First-principles data

optB88-vdW predicts that the (0001) face of GaRu3 (P63/mmc) (6.5 Å thick film) has a DOS within ~0.2 eV of E_F of 1.264 states/eV per atom.

DFT (LDA) predicts that the (11-20) face of Pb3Si5 (R3m) (6.4 Å thick film) has a DOS within ~0.2 eV of E_F of 0.192 states/eV per atom.

DFT (PBE) gives the (110) face of Ag2GaLi (Fm-3m) (9.0 Å thick film) (remark: doubtful) a DOS within ~0.2 eV of E_F of 0.274 states/eV per atom.

DFT (LDA) gives the (010) face of ordered Zr0.5Ti0.5Si2 (Amm2) (5.4 Å thick film) a DOS within ~0.2 eV of E_F of 0.805 states/eV per atom.

PBE+D3 gives tetragonal stannous oxide a DOS within ~0.2 eV of E_F of 0.040 states/eV per atom.

DFT (LDA) gives the (11-20) face of CuIr (P-6m2) (8.0 Å thick film) a DOS within ~0.2 eV of E_F of 1.072 states/eV per atom.

DFT (PBEsol) gives BaGe3 (P63/mmc) (remark: doubtful) a DOS within ~0.2 eV of E_F of 0.286 states/eV per atom.

DFT (PBE) gives the (010) face of CN4Ti5 (Immm) (4.3 Å thick film) a DOS within ~0.2 eV of E_F of 0.473 states/eV per atom.